Simulation summary

At the MS2 level, cubic TiRuRhB (F-43m) shows a density of states within about 0.2 eV of the Fermi level of 0.113 states/eV per atom. According to rSCAN, orthorhombic SrY<sub>2</sub>S<sub>3</sub> (Immm) has a density of states within about 0.2 eV of the Fermi level of 0.348 states/eV per atom. According to optB86b-vdW, trigonal IrNi<sub>4</sub>Ag (P3m1) has a density of states within about 0.2 eV of the Fermi level of 1.653 states/eV per atom, a spin polarisation near the Fermi level of -61.89 % and a largest spin moment on one atom of 0.675 μB. According to DFT (PBEsol), triclinic Zn<sub>2</sub>Sn<sub>2</sub>BiAsSb<sub>2</sub> (P1) (under uniaxial strain of +2.4% in the [001] direction) has a density of states within about 0.2 eV of the Fermi level of 0.052 states/eV per atom, an energy relative to the unstrained cell of 3.259 meV/atom and a uniaxial stress, positive in tension of 1.474 GPa. At the r²SCAN+rVV10 level, monoclinic TiZrVTe<sub>6</sub> (Cm) (+1.6% biaxial strain parallel to (001)) shows a density of states within about 0.2 eV of the Fermi level of 0.360 states/eV per atom, a spin polarisation near the Fermi level of 40.80 %, a largest spin moment on one atom of 1.893 μB, an energy relative to the unstrained cell of 2.916 meV/atom and a mean in-plane stress, positive in tension of 1.002 GPa. At the DFT (PBEsol) level, Ni3AgSn2Sb (Cm) (+3% biaxial strain in the (100) plane) shows a density of states within about 0.2 eV of the Fermi level of 0.474 states/eV per atom, an energy relative to the unstrained cell of 13.44 meV/atom and a mean in-plane stress, positive in tension of 4.016 GPa. At the WC level, tetragonal Zr<sub>4</sub>PtCu (I422) shows a density of states within about 0.2 eV of the Fermi level of 1.130 states/eV per atom. According to OFR2, hexagonal Sc<sub>6</sub>RuSe<sub>2</sub> (P-62m) has a density of states within about 0.2 eV of the Fermi level of 0.961 states/eV per atom. At the vdW-DF2 level, BaMnNiP2 (I-4m2) (+4.5% shear strain between [001] and [100]) shows a density of states within about 0.2 eV of the Fermi level of 0.667 states/eV per atom, an energy relative to the unstrained cell of 4.512 meV/atom and a shear stress of 1.611 GPa. At the r2SCAN meta-GGA level, Nb3Si2 (P4/mbm) (+1.6% biaxial strain in the (100) plane) shows a density of states within about 0.2 eV of the Fermi level of 0.627 states/eV per atom, an energy relative to the unstrained cell of 8.701 meV/atom and a mean in-plane stress, positive in tension of 5.699 GPa. According to r2SCAN meta-GGA, tetragonal Co<sub>2</sub>NiGe (P4/mmm) has a density of states within about 0.2 eV of the Fermi level of 0.950 states/eV per atom, a mean Fermi velocity of 2.511 10⁵ m/s, a spin polarisation near the Fermi level of -44.43 % and a largest spin moment on one atom of 1.543 μB. According to SCAN, tetragonal PdSn<sub>3</sub>Bi<sub>3</sub> (I4mm) has a density of states within about 0.2 eV of the Fermi level of 0.530 states/eV per atom.